DFT results

At the r²SCAN+rVV10 level, a free-standing (101) film of 5 cation layers cut from tetragonal (P42/nmc) HfO2 (indexed on a 3.6 × 3.6 × 5.2 Å cell, with 5 H2O taken up on each face per 45 Å² cell) (remark: not checked against measurements) shows an energy of the uncleaved crystal above the bulk monoclinic phase (space group P21/c) of 127.8 meV per cation.
According to r²SCAN-D4//ωB97X-D3(BJ), the gas-phase ion-pair formation e⁻ + In(NHMe)3 → In(NHMe)2⁻ + NHMe⁺ (rearranged) + e⁻ (remark: not checked against measurements) has a thermodynamic threshold (T = 0 K) of 6.70 eV.
According to PBE0-D3(BJ)/SMD//B3LYP-D4, Si-Si oxidation in the Si(SiH3)3-SiH3 silicon cluster model by H2O2(aq) (stepwise oxidation mechanism, 3 additional explicit waters, etchant concentration 1 mol/L) (remark: this method missed its lab check) has a complexation free energy at 25 °C (reactant complex minus separated reactants) of 29.3 kJ/mol, a G(intermediate) − G(separated reactants) with the bond still intact at 25 °C of 97.6 kJ/mol, a Gibbs free energy of TS2 (Si–O formation, Si–Si and O–O cleavage, H transfer) relative to the separated reactants at 25 °C of 115.2 kJ/mol and a product-complex free energy at 25 °C, referenced to the free reactants of -413.7 kJ/mol.
According to DFT-r2SCAN, an O atom (bonded to 1 In, 1 Ga and 1 Zn; 2.81 Å from the defect) at interstitial H (charge -1; as a hydroxyl; nearest metals Zn at 2.5 Å, Zn at 2.5 Å, Ga at 2.7 Å, In at 2.9 Å and Ga at 3.0 Å) in a-InGaZnO4 (remark: not checked against measurements; a learned potential made the glass; it may ionize in a larger cell; metals trap two of the electrons, and in HSE06 such forms are almost never as stable as charge +1; without the cell's charged background, about 0.2 eV higher per unit of positive charge; with the core hole its sign may differ) has a ΔEB(O 1s, initial state) with respect to the pristine-film O average of -0.33 eV and an initial-state contribution to the O 1s binding energy shift, referenced to the same atom with no defect present of -0.18 eV.
At the r²SCAN + T-matrix and Boltzmann transport level, Sb replacing Al (Sb_Al) in sapphire (Al2O3) (q = -2, Sb relaxed off-site, no electron–phonon scattering, defect density 1e20 cm⁻³, isotropic average) (remark: this method missed its lab check on dopants that give free carriers; the defect's scattering is probably a little low; may not be converged in the phonon mesh; the change in the bonds probably reaches beyond the atoms calculated) shows a lattice thermal conductivity at room temperature with defect scattering from force-constant changes only of 27.5 W/m·K.
According to PBEsol at r²SCAN's lattice, the H-Sn pair (H_i–Sn_Ga) in β-Ga2O3 (No. 12) (charge 0, at a 6-fold site of Ga, Cs symmetry, local vibrational mode: the highest of 3, an asymmetric Ga-H-Ga stretch) has a harmonic vibrational wavenumber of 1574 cm-1.
According to optB86b-vdW on r²SCAN geometries, W in solid solution in NbN (No. 187) (chemical-potential range limited by precipitation of the pure elements or by vacancies forming spontaneously, without other compounds as competing phases) (remark: not checked against measurements; this route is in doubt) has an equilibrium interstitial diffusion activation energy Q in the Nb-rich limit, measured from its lowest-energy site of 12.95 eV and an equilibrium interstitial diffusion activation energy Q in the N-rich limit, measured from its lowest-energy site of 15.63 eV.
At the DFT-r2SCAN level, a missing O atom (v_O) in bixbyite Sc2O3 (net charge +2 e) shows a 2-atom average of the O net atomic charge (Bader) at 3.5 Å from the defect center of -1.38 e, a Bader charge of one Sc atom 3.7 Å from the defect center of 2.08 e, a Bader charge of one O atom 4.1 Å from the defect center of -1.35 e, a Bader charge of one O atom 4.2 Å from the defect center of -1.35 e and a 2-atom average of the O net atomic charge (Bader) at 4.3 Å from the defect center of -1.35 e.